Computed values

| Crystal | Space group | Method | Remark | Result |
|---|---|---|---|---|
| FeMnSe2 | R3m | DFT (r2SCAN) | - | crystal density 4.70 g/cm^3; formation energy with respect to competing phases 79 meV/atom; cohesive energy of the solid 3.83 eV per atom |
| LiSrVO4 | C2/m | DFT (r2SCAN) | - | crystal density 3.86 g/cm^3; cohesive energy of the solid 5.62 eV per atom |
| FeGeO3Br | R-3 | r²SCAN+rVV10 | - | site magnetic moment (max.) 3.92 μB; magnetic polarization J 0.00 T; FM stabilisation energy against the most favourable competing order -17 meV per magnetic atom |
| VMnF8 | C2/m | r²SCAN+U | the magnetic order is undecided | magnetic moment 0.40 μB/atom |
| TlKRb2F6 | Fm-3m | DFT (r2SCAN) | - | crystal density 4.39 g/cm^3; formation energy with respect to competing phases 26 meV/atom; cohesive energy of the solid 3.61 eV per atom |
| BaInSn | P63/mmc | DFT (r2SCAN) | - | elastic shear modulus 22 GPa; elastic modulus (E) 54 GPa |
| tetragonal lithium gadolinium double tungstate | I-4 | r²SCAN+U | - | mean atomic volume 12.5 Å3/atom |
| ScFeZnO4 | R3m | r²SCAN+U+rVV10 | - | crystal density 4.79 g/cm^3; formation energy with respect to competing phases 31 meV/atom |
| lutetium oxide fluoride (LuOF) | F-43m | DD-r²SCANH with spin-orbit coupling | - | DD-r²SCANH Eg(min. direct) − Eg(fundamental) 0.25 eV |
| calcium zirconium hexafluoride (CaZrF6) | P42/m | r²SCAN+rVV10 | - | magnetic moment 0.00 μB/atom |
| LuIrSn | P-62m | DFT (r2SCAN) | - | formation energy per atom -0.89 eV per atom |
| MnFeAlO4 | Imma | r²SCAN+U | - | crystal density 4.65 g/cm^3; formation energy with respect to competing phases 69 meV/atom |
| HgRbClF2 | C2/m | r²SCAN+rVV10 | - | formation energy per atom -1.91 eV per atom |
| Cu4SiAs3P5 | P-1 | hybrid DFT (HSE06) | - | calculated direct band gap 1.79 eV; crystal density 4.80 g/cm^3; formation energy with respect to competing phases 23 meV/atom |
| Li3BSe3 | P63/m | DFT-PBE | - | calculated electronic band gap 2.91 eV |
| Ca6Co9Ni4Pb | I4/mcm | DFT (r2SCAN) | - | crystal density 5.46 g/cm^3; formation energy with respect to competing phases 51 meV/atom; cohesive energy of the solid 3.93 eV per atom; electronic DOS g(EF) 0.73 per eV per atom |